First-principles data

the gas-phase protolysis HfF4 + HI → HfF3I + HF by CCSD(T)//ωB97X-D3(BJ) (remark: the same calculation in ωB97M-V missed its lab check on transition metals' reaction enthalpies) → ΔH of reaction at 298 K 35.7 kJ/mol
third transition state in the aqueous cleavage of the Si-N bond of Si(NH2)3-NHSiH3 (a cluster model of silicon nitride) by acetic acid, 3 further explicit waters, etchant at 1 mol/L, associative path; at this point: Si-O forms by B3LYP-D4/C-PCM → Si-N bond distance (bond to the leaving group) 1.763 Å, absolute value of the imaginary frequency 77 cm^-1, d(Si–O) of the forming bond 2.567 Å, ∠(forming bond, bond to LG) 77 deg